Calculated properties

* HCOOH adsorbed on the Rh(100) surface: rev-vdW-DF2 minimum adsorbate–surface O–Rh distance 2.15 angstrom, longest intra-adsorbate O-C bond length 1.31 angstrom, carbon–hydrogen bond length in the adsorbate 1.10 angstrom, oxygen–hydrogen bond length in the adsorbate 1.02 angstrom